Q: What does ωB97X-D3(BJ) give for gaseous NbCl4(NEtMe)⁻ (doublet, anion of: tetrachloro(ethylmethylamido)niobium)?
A: The stockholder (Hirshfeld) charge on Nb is 0.61 e, the minimum Hirshfeld atomic charge q(Cl) is -0.36 e, the highest net charge on an individual chlorine atom from Hirshfeld population analysis is -0.33 e, the Hirshfeld fragment charge q(NEtMe) is -0.24 e, the Hirshfeld spin population on the Nb atom is 0.82 and the lowest Hirshfeld spin population on a single Cl atom is 0.01.